At the LAK on r²SCAN geometries level, Si-doped GaAlAs₂ (P-4m2, 1.56% of As sites substituted, 3.4×10²⁰ cm⁻³) (ordered alloy, periodic array of neutral dopants, at the undoped r2SCAN lattice, no spin-orbit coupling) (remark: not checked against measurements) shows an energy of the VBM above the Fermi level for the undoped host at the same hole concentration, assuming rigid bands of 0.120 eV and a rigid-band DOS at EF of the host at the same p-type carrier concentration of 4.6e+21 per eV per cm³.
According to PBE0-D3(BJ)/SMD//B3LYP-D4, the aqueous oxidation of the Ge-Sn bond of GeF3-SnH3 (a cluster model of GeSn) by H2O2 (3 further explicit waters, etchant at 1 mol/L, multistep oxidation) (remark: this method missed its lab check) has a Gibbs energy of the fourth transition state relative to the separated reactants (Ge-O forms and O-O breaks, 25 °C) of 89.9 kJ/mol.
At the ωB97X-D3(BJ) level, the gas-phase oxidative addition of HI to Ir(CH₂CHCH₂)(CO)₂ to form IrH(CH₂CHCH₂)I(CO)₂ shows an activation entropy at 298 K and 1 bar relative to the separated reactants on the singlet surface of -152.9 J/(mol K) and a zero-point energy of the singlet transition state relative to the separated reactants of 4.4 kJ mol⁻¹.
At the rev-vdW-DF2 level, Cl out-diffusion at the Si-terminated tetragonal WSi₂(112) surface (1.2 Cl atoms/nm², from its most stable site 2.15 to 4.3 Å deep to that on the surface) (remark: not checked against measurements; metastable, as a structure with a displaced host atom lies lower; the saddle leads to a state with a displaced host atom; not the effective barrier, as the route passes a lower minimum that would trap the atom) shows a saddle-point energy relative to the initial site, ZPE not included of 0.15 eV.